Simulation summary

Compound & Symmetry & System & Theory & Remark & Result \\
\hline
ZrTi2TaGe2 & P4mm & neutral Ti vacancy, 24-atom cell & BEEF-vdW & - & average DOS within approximately ±0.4 eV of the Fermi level 0.779 states/eV per atom \\
IrRh$_2$NiAl$_4$ & R$\bar{3}$m, No. 166 & neutral Ir monovacancy (V$_\text{Ir}$), 32-atom supercell & vdW-DF-cx & - & average DOS within approximately ±0.4 eV of the Fermi level 0.424 states/eV per atom \\
Pt$_9$CuIn$_2$ & P4/mmm, No. 123 & - & TM & - & average DOS within approximately ±0.4 eV of the Fermi level 0.806 states/eV per atom \\
Nb$_3$Au$_2$ & I4/mmm, No. 139 & Au-site Ca (Ca$_\text{Au}$), 1-in-10 replacement & HSE & - & average DOS within approximately ±0.4 eV of the Fermi level 0.484 states/eV per atom \\
Si5C & P-3m1 & neutral C vacancy, 36-atom cell & LDA & - & average DOS within approximately ±0.4 eV of the Fermi level 0.174 states/eV per atom \\
FeCoNi$_4$S$_8$ & I$\bar{4}$m2, No. 119 & neutral Co antisite on the Ni site (Co$_\text{Ni}$), 28-atom supercell & r²SCAN & - & average DOS within approximately ±0.4 eV of the Fermi level 0.507 states/eV per atom \\
Nb$_3$Mo$_4$ & R$\bar{3}$, No. 148 & Nb-site W (W$_\text{Nb}$), 1-in-12 replacement & HSE & - & average DOS within approximately ±0.4 eV of the Fermi level 0.465 states/eV per atom \\
Ni$_6$BSi$_2$ & P31m, No. 157 & Si-site Ge (Ge$_\text{Si}$), 1-in-6 replacement & GGA-PBEsol & - & average DOS within approximately ±0.4 eV of the Fermi level 0.494 states/eV per atom \\
CrMoB & P4/nbm, No. 125 & - & HISS & - & average DOS within approximately ±0.4 eV of the Fermi level 0.451 states/eV per atom \\
LaCeIr2Ga6 & Amm2 & - & GGA-PBEsol & - & average DOS within approximately ±0.4 eV of the Fermi level 1.228 states/eV per atom; mixing energy relative to CeIrGa$_3$ and LaIrGa$_3$ in the I4mm structure 5.417 meV atom⁻¹ \\
FeSnPb$_2$O$_6$ & R3, No. 146 & - & r²SCAN & - & average DOS within approximately ±0.4 eV of the Fermi level 0.214 states/eV per atom; spin polarisation in the vicinity of the Fermi level 98.84 %; largest local spin magnetic moment μ$_{spin}$ 3.459 μB \\
LaYCo$_2$ & Amm2, No. 38 & neutral Co antisite on the Y site (Co$_\text{Y}$), 28-atom supercell & GGA-PBEsol & - & average DOS within approximately ±0.4 eV of the Fermi level 1.192 states/eV per atom; spin polarisation in the vicinity of the Fermi level -21.51 %; net μ$_{spin}$ per cell 4.167 μB; largest local spin magnetic moment μ$_{spin}$ 1.630 μB \\
HgSb$_2$ & P$\bar{3}$m1, No. 164 & Sb-site Bi (Bi$_\text{Sb}$), dopant: Bi, 16.7% & HSE03 & - & average DOS within approximately ±0.4 eV of the Fermi level 0.313 states/eV per atom \\
HfNb$_2$Mo$_3$N$_6$ & P312, No. 149 & Nb-site W (W$_\text{Nb}$) (site 2 of 2), 1-in-6 replacement & r²SCAN & - & average DOS within approximately ±0.4 eV of the Fermi level 0.384 states/eV per atom \\
MoPtNi$_2$ & I4/mmm, No. 139 & neutral Ni monovacancy (V$_\text{Ni}$), 32-atom supercell & GGA-PBEsol & - & average DOS within approximately ±0.4 eV of the Fermi level 0.855 states/eV per atom \\
ScHf$_2$B$_6$ & P$\bar{3}$1m, No. 162 & - & r²SCAN & - & average DOS within approximately ±0.4 eV of the Fermi level 0.157 states/eV per atom \\
Nb$_4$B$_2$SnS & P$\bar{6}$m2, No. 187 & neutral B antisite on the S site (B$_\text{S}$), 32-atom supercell & BEEF-vdW & doubtful: the average over energy may be far from the value at the Fermi level itself, and can even change the other way & average DOS within approximately ±0.4 eV of the Fermi level 0.410 states/eV per atom \\
Sn$_6$Ge$_{14}$As & P1, No. 1 & distant dopant pair & HSE & - & average DOS within approximately ±0.4 eV of the Fermi level 0.177 states/eV per atom \\
Ni$_4$Pt$_4$Cu & I4/mmm, No. 139 & - & LDA & - & average DOS within approximately ±0.4 eV of the Fermi level 1.628 states/eV per atom; spin polarisation in the vicinity of the Fermi level -31.10 %; largest local spin magnetic moment μ$_{spin}$ 0.580 μB \\
TaNb$_2$C$_3$ & C2/m, No. 12 & C-site Si (Si$_\text{C}$) (site 1 of 2), 1-in-18 replacement & GGA-PBEsol & - & average DOS within approximately ±0.4 eV of the Fermi level 0.347 states/eV per atom \\
PtPd$_2$Ni$_5$Ge$_8$ & Pm, No. 6 & Pd-site Ru (Ru$_\text{Pd}$) (next to 6 Ge, 2 Ni and 2 Pt), 1-in-4 replacement & r2SCAN+SOC & - & average DOS within approximately ±0.4 eV of the Fermi level 0.300 states/eV per atom \\
CaPdPtGe2 & I-4m2 & neutral Ge vacancy, 25-atom cell & GGA-PBEsol & - & average DOS within approximately ±0.4 eV of the Fermi level 0.438 states/eV per atom \\
1T-platinum ditelluride & - & Pt-site Zn (Zn$_\text{Pt}$), 1-in-9 replacement & rev-vdW-DF2 & - & average DOS within approximately ±0.4 eV of the Fermi level 0.399 states/eV per atom \\
TaNbW2 & F-43m & Zr substituting for Ta, 12.5% Zr & HSE & - & average DOS within approximately ±0.4 eV of the Fermi level 0.637 states/eV per atom \\